Computed values

DFT-PBEsol predicts that the (010) surface of Ga5P2As2Sb in Cm (8.0 Å film) has an electron affinity of 4.10 eV. optB88-vdW predicts that a (111)-oriented surface of diamond (C) (6.2 Å thick hydrogen-passivated film) has a VBM depth below vacuum of 3.92 eV. DFT-PBE predicts that a (100)-oriented surface of rutile VO2 (film thickness 6.8 Å) has a N(E) within ~0.2 eV of E_F of 0.382 states/eV per atom, a spin polarization near the Fermi level of 96.54 % and a highest spin magnetic moment among all atomic sites of 1.458 Bohr magnetons. HSE06@PBE gives the (010) surface of InGaAsP in Pmc21 (14.3 Å film) a calculated band gap E_g of 1.30 eV. DFT-PBEsol gives a neutral N interstitial in ScGaAl2N4 in Pm (32-atom cell) a calculated largest eigenvalue gap in the neighborhood of the Fermi level of 1.693 eV and a calculated HOMO-LUMO gap of 0.377 eV. PET-OMat-S (machine-learned potential) predicts that Fe8SnGeSi6 in R3, #146 has an E_form of -0.29 eV/atom. DFT-PBE predicts that a thin film exposing the (001) face of In (≈7-Å-thick layer) (remark: doubtful) has a N(E) within ~0.2 eV of E_F of 0.347 states/eV per atom. DFT-PBEsol gives a (11-20)-oriented surface of BaSb2O6 in P-31m, #162 (film thickness 10.8 Å) (remark: doubtful: it includes the strain energy of another functional's geometry) a surface energy γ of 1.09 J/m². PBE+D3(BJ) predicts that the (001) surface of Cu in Fm-3m (3.6 Å film) has a N(E) within ~0.2 eV of E_F of 0.347 states/eV per atom. revPBE gives rock-salt HfN a N(E) within ~0.2 eV of E_F of 0.314 states/eV per atom and an average electron speed at the Fermi level of 10.58 10⁵ m/s. DFT-PBEsol gives a (11-20)-oriented surface of CaAlAs in P3m1, #156 (film thickness 9.9 Å) a calculated minimum direct energy gap of 0.588 eV. PBE+D3(BJ) predicts that WSSe in R3m, #160 has an electron band mass of 0.49 m_0. vdW-DF-cx gives S-site Sb in CsCrS2 in R-3m, #166 (1 of 14 replaced) (remark: doubtful: the moment doesn't fit the electron count, so bands are partly filled on this k-mesh) a calculated largest eigenvalue gap in the neighborhood of the Fermi level of 0.592 eV and a calculated HOMO-LUMO gap of 0.000 eV. DFT-PBEsol gives the (010) surface of AlBN2 in Pmc21 (10.0 Å film) a surface energy γ of 2.90 J/m². DFT (LDA) predicts that a nanosheet of 2H-WTe2 (1L) has an electron band mass of 0.33 m_0. WC predicts that Mg2Zn2S3Se in P3m1, #156 has an E_form of -1.08 eV/atom.